First-principles data

formula; space group; functional; calculated band gap [eV]
VCdNaO4; Cmcm; GW (G0W0@r2SCAN); 5.41
InNa2F5; Cmcm; DFT-HSE06; 6.95